Task: estimate the r2SCAN+rVV10 result for initially bare bixbyite In2O3(111), after replacing 1.7 O per nm² by S (in-plane supercell area: 1.78 nm2) (remark: from a provisional projection).
Answer: mean ICOHP for S-In pairs where the added S binds to 3 In -4.12 eV and average covalent bond order ICOBI between S and In for newly added S bonded to 3 In 0.65